DFT results

Compound  Symmetry  Case  Theory  Remark  Result
2-atom W nucleus on W(110) (homoepitaxy)  -  minimum-energy configuration found, non-reacted with the surface  GGA-PBEsol  the same calculation in r2SCAN+rVV10 missed its lab check  binding energy per atom against isolated adatoms (positive if bound) 0.17 eV; energy to detach one atom as an isolated adatom 0.35 eV; energy per atom relative to the bulk metal 1.34 eV; binding energy per atom against free atoms (positive if bound) 7.80 eV
TaC/o-ZrO2/TaC stack in short circuit ((001)-oriented Pca2_1 film, C-terminated (111) electrodes)  -  8 cation layers, rock-salt TaC strained to match the film, abrupt interfaces, single domain, polarization referenced to cubic fluorite  RPBE on r2SCAN+rVV10 geometries  the same calculation in r2SCAN+rVV10 missed its lab check; an electrode reconstructed; includes any change in the interface's bonding  change in the electron barrier on polarization switching (pointing away from the electrode minus toward it) -0.04 eV
amorphous InGaZnO4 generated with a cooling rate of 270 K/ps  -  O atom (bonded to 2 In, 1 Ga and 1 Zn at 1.85 to 2.36 Å), pristine, quenched model 7  r2SCAN with semicore states  such values missed their lab check; a learned potential made the glass; the sign means little, as η is near 1  quadrupole coupling C_Q of ¹⁷O 2.52 MHz
atomic oxygen adsorbed on ruthenium (0001) with oxygen preadsorbed at 5.0 atoms/nm²  -  slab cell with a surface area of 1.59 nm²  rev-vdW-DF2  this method missed its lab check on clean surfaces; the clean surface's cell may differ in width  change in adsorption energy from the clean surface (positive if weaker) 0.55 eV
gas-phase reaction NbO(NMe2)3 → NbO(NMe2)2 + NMe2  -  -  a collision-limit estimate on ωB97M-V//PBE0-D3(BJ)  not checked against measurements  log10 of an upper bound on the high-pressure rate constant in s⁻¹ (200 °C) -18.1; log10 of an upper bound on the high-pressure rate constant in s⁻¹ (300 °C) -11.5; log10 of an upper bound on the high-pressure rate constant in s⁻¹ (400 °C) -6.8
amorphous In-Ga-Zn oxide (In:Ga:Zn = 1:2:1)  -  O atom (bonded to 2 In and 2 Ga; 3.27 Å from the defect) at an O vacancy (charge 0; the missing O was bonded to 1 In, 2 Ga and 1 Zn; nearest metals In at 1.4 Å, Ga at 1.8 Å, Zn at 2.5 Å, Ga at 2.5 Å and Ga at 3.5 Å)  r²SCAN  such values missed their lab check; a learned potential made the glass  quadrupole coupling C_Q of ¹⁷O -2.50 MHz; field-gradient asymmetry η 0.87
gas-phase reaction WBr2 → WBr + Br  -  -  PBE0-D3(BJ)  a ground state's spin is unsure  W-Br distance to the leaving ligand in the reactant 2.399 Å; total Wiberg-Mayer bond order to the leaving ligand 0.98; relaxed force constant of the bond that breaks 227 N/m; Bader charge on the leaving ligand in the reactant -0.53 e; electronic dissociation energy to unrelaxed fragments 383 kJ/mol
hydroxylated (-111) surface of monoclinic HfO2 with terminal and bridging OH coverages of 2.3 and 2.3 nm⁻², respectively  -  reaction SiMe3(NMe2) → SiMe3* + NMe2* (with further changes of bonds; SiMe3(NMe2) = (dimethylamino)trimethylsilane), in-plane cell area 1.31 nm²  rev-vdW-DF2//r2SCAN+rVV10  r2SCAN+rVV10 missed its lab check on barriers; a lower path may exist  activation barrier (from the adsorbed state) 1.20 eV; transition-state energy (relative to the separated reactants) 0.22 eV
cubic boron monoarsenide  -  Fe(B) center, charge 0, 1 unpaired e⁻, defect conc. 1E20/cm³  PBEsol (partly with r2SCAN force constants) + T-matrix and Boltzmann transport  the same calculation in r2SCAN missed its lab check; leaves out scattering by the defect's spin or reorientation; rough, as its spin state depends on the k-points  lattice thermal conductivity at 300 K (free paths limited by boundaries to 20 nm) 16.5 W/(m K); lattice thermal conductivity at 300 K (free paths limited by boundaries to 100 nm) 38.1 W/(m K); lattice thermal conductivity at 300 K (free paths limited by boundaries to 1000 nm) 59.7 W/(m K)
bixbyite indium sesquioxide  #206  H(i) center, ground-state structure at each charge state q  HSE  not checked against measurements  lowest principal value of the elastic dipole (positive if it expands the crystal) (charge +1, Fermi level at the valence band top) 2.8 eV; middle principal value of the elastic dipole (positive if it expands the crystal) (charge +1, Fermi level at the valence band top) 3.4 eV; highest principal value of the elastic dipole (positive if it expands the crystal) (charge +1, Fermi level at the valence band top) 5.3 eV
polar orthorhombic (Pca21) Hf0.75Zr0.25O2  -  no applied stress, one SQS realization with cell contents Hf24Zr8O64  r2SCAN+rVV10  not checked against measurements  mean optical permittivity 4.82
the gas-phase dissociative ionization e⁻ + dmamp → (CH3)2NCH2C(CH3)2⁺ (rearranged) + O + 2 e⁻  -  parent molecule: 1-dimethylamino-2-methyl-2-propoxyl radical  ωB97M-V//ωB97X-D3(BJ)  not checked against measurements  thermochemical threshold energy at 0 K 9.37 eV
aqueous cleavage of the Si-N bond of Si(OPO(OH)2)(OH)2-NHSiH3 (a cluster model of nitride in phosphoric acid) by acid hydrolysis with H3O⁺  -  3 added explicit waters, c(etchant) = 1 mol/L, along the associative path  r2SCAN-D4/SMD//B3LYP-D4  this method missed its lab check; the change with temperature is unreliable; ωB97M-V's Si-N barriers are far below those from measured etch rates  log10 of the Eyring rate per bond in s⁻¹ (80 °C, 1 mol/L of etchant) 8.3; log10 of the Eyring rate per bond in s⁻¹ (160 °C, 1 mol/L of etchant) 7.1
WSi2  I4/mmm  Co on Si's site, rich limits set by the pure elements or spontaneous vacancies, ignoring other compounds  PBEsol on r2SCAN geometries  not checked against measurements; may not be converged with the cell's size; the lone guest isn't fully relaxed  solution energy (W-rich, Co from bulk Co) 1.39 eV; solution energy (Si-rich, Co from bulk Co) 2.06 eV
fully strained (unrelaxed in-plane) epitaxial Mo layer on Ir(111)  -  -  RPBE  the same calculation in r2SCAN+rVV10 missed its lab check on wetting  energy per atom to add monolayer 1 from the unstrained bulk metal (negative if it wets) 0.05 eV; energy per atom to add monolayer 2 from the unstrained bulk metal 0.29 eV; energy per atom to add monolayer 3 from the unstrained bulk metal 0.35 eV; change in surface energy from the first monolayer, against the bulk metal 0.12 J/m²; binding energy per atom of the first monolayer against free atoms (positive if bound) 5.60 eV; energy per atom to bury the first monolayer under the substrate's top layer -0.90 eV
gas-phase dissociative ionization e⁻ + Hf(OMe)4(NHMe2) → Hf(OMe)4 + HNMe2⁺ + 2 e⁻  -  -  r2SCAN-D4//ωB97X-D3(BJ)  not checked against measurements  thermochemical threshold energy at 0 K 8.70 eV
zinc blende Al0.75Sc0.25N doped with Si on 6.25% of cation sites, charge-compensated by cation vacancies on 2.08% of cation sites  -  no applied stress, one SQS realization with cell contents Al32Sc12Si3N48  DFT-LDA  not checked against measurements  lattice constant a 4.449 Å
cubic zinc-blende GaN with 25% of the cations substituted by Sb  -  no applied stress, one SQS realization with cell contents Ga36Sb12N48  r2SCAN+rVV10  the same calculation in HSE06 missed its lab check  theoretical band gap (counting any defect levels) 0.73 eV
the reaction SiI* + H* → HI* + Si* on Si-terminated hexagonal MoSi2(10-11)  -  -  RPBE//rev-vdW-DF2  no saddle was found on the path  energy of the proposed path's top above the separately adsorbed reactants 1.61 eV
Ta in place of one Al atom 2.1 Å below the Al/Ni-terminated NiAl(110) surface  -  -  r2SCAN+rVV10 on rescaled rev-vdW-DF2 geometries  the same calculation in rev-vdW-DF2 missed its lab check on pure metals  substitution energy (Ta taken from solid Ta, Al returned to solid Al) 1.13 eV; segregation energy (from the like site 4.2 Å deep, negative if this site is favored) -0.34 eV
gas-phase dissociation Ir(EtCp)(CO)2 → Ir(EtCp)(CO) + CO  -  -  PBE0-D3(BJ)//ωB97X-D3(BJ)  not checked against measurements; a ground state's spin is unsure  bond dissociation energy at 0 K 3.09 eV
α-quartz SiO2(0001) with 9.7 geminal silanols per nm², then modified (added HCl: 0.7 per nm²)  -  recoil ejection of HCl from the surface, kick along the outward normal to the group HCl as a whole, which has no covalent bonds to the surface and whose Cl is outermost, 1.44 nm² cell at 0 K  r²SCAN  not checked against measurements  frozen-atom removal energy (to take neutral HCl far away with every atom frozen) 0.55 eV
MoClI⁺ → Cl⁺ + MoI in the gas phase  -  -  ωB97M-V//ωB97X-D3(BJ)  not checked against measurements  dissociation energy at 0 K 8.33 eV
rutile magnesium difluoride  -  P(F) center  DD-RSH-CAM  -  distance from the P atom to its nearest neighbour, F (charge +4) 1.54 Å; displacement of the P atom from the lattice site (charge +4) 1.53 Å; distance from the P atom to its nearest neighbour, F (charge +3) 1.58 Å; displacement of the P atom from the lattice site (charge +3) 1.50 Å; distance from the P atom to its nearest neighbour, F (charge +2) 1.64 Å; displacement of the P atom from the lattice site (charge +2) 1.36 Å
amorphous oxide of In and Zn in the atomic ratio 1:5  -  Zn atom (bonded to 5 O; 2.34 Å from the defect) at interstitial H (charge -1; as a hydroxyl; nearest metals Zn at 2.3 Å, Zn at 2.3 Å, In at 2.5 Å, Zn at 2.6 Å and Zn at 2.6 Å)  r²SCAN  such values missed their lab check; a learned potential made the glass; it may ionize in a larger cell; metals trap two of the electrons, and in HSE06 such forms are almost never as stable as charge +1; includes a lasting rearrangement of the glass  quadrupole coupling C_Q of ⁶⁷Zn 15.5 MHz; field-gradient asymmetry η 0.82
reaction Rh(CH2CHCH2)3(g) + 3/4 CH3CH2OH(g) → Rh(s) + 3 CH3CHCH2(g) + 3/4 CH2CO(g)  -  -  CCSD(T) with measured sublimation enthalpies  -  reaction enthalpy at 298 K -0.46 eV
a free-standing (001) film of 6 cation layers cut from monoclinic (P21/c) HfO2  -  2×1 cell, bare, doped with 2 Y for Hf and 1 O vacancy per 53 Å² cell, dopants in the second cation layer  r2SCAN on r2SCAN+rVV10 geometries  not checked against measurements; includes a move of the O vacancy to the surface  solution energy (taking up bixbyite Y2O3 and giving off monoclinic HfO2) 0.404 eV per Y; change on doping in the vacuum-level step (face near the dopants minus far face) -1.13 eV
pristine Mo(110)  -  ordered monolayer of the thiol C6H5F9S (R-SH → RS* + ½ H2, R = 1H,1H,2H,2H-perfluorohexyl), surface density 2.86 molecules per nm², 1 in each cell  optB88-vdW on rev-vdW-DF2 geometries  not checked against measurements; noisy by about 0.05 eV  work function of the uncoated surface 4.84 eV
GaAs  F-43m  in shear on (110) along [1-10], other stresses relaxed  r²SCAN  -  true shear stress (at 42% shear strain) 7.45 GPa; true shear stress (at 45.5% shear strain) 7.37 GPa; true shear stress (at 49% shear strain) 7.31 GPa; true shear stress (at 52.5% shear strain) 6.66 GPa
reaction star-C4* → CCC* + C* on Si-terminated IrSi(011) (axes b < a < c)  -  star-C4: three bare carbon atoms around a fourth  optB88-vdW//rev-vdW-DF2  not checked against measurements  reaction energy (each species adsorbed separately) 0.38 eV
amorphous mixed oxide of indium, gallium and zinc in the atomic proportions 5:1:6  -  Zn atom (bonded to 5 O; 2.97 Å from the defect) at an O vacancy holding one H (charge +1; as H on metal; the missing O was bonded to 2 In and 2 Zn; nearest metals Zn at 2.0 Å, In at 2.3 Å, Zn at 2.4 Å, In at 2.5 Å and Zn at 2.9 Å)  HSE06 on r2SCAN geometries  such values missed their lab check; a learned potential made the glass  quadrupole coupling C_Q of ⁶⁷Zn -19.3 MHz
β-Si3N4(0001) slab carrying 6.0 OH and 6.0 NH surface groups per nm²  -  H2O adsorbed on a full inhibitor layer of (dimethylamino)trimethylsilane (bound by SiMe3(NMe2) + H* → SiC3H9* + C2H7N; 2.0 per nm²), in-plane cell area 1.50 nm²  r2SCAN+rVV10  this method missed its lab check on layers' densities and losses; the slab has a lower form  molecular adsorption energy (negative if bound) -0.44 eV